Q: What does r²SCAN+rVV10 give for the 121Sb Mössbauer spectrum of CsSnSbI6 (space group P312)?
A: The Sb Mössbauer shift δ (w.r.t. InSb) is -8.58 mm/s, the antimony nuclear quadrupole coupling e²Qq is 0.16 mm/s, the Sb-site V$_{zz}$ is -0.38 ×10²¹ V/m² and the η$_Q$(Sb) is 0.00.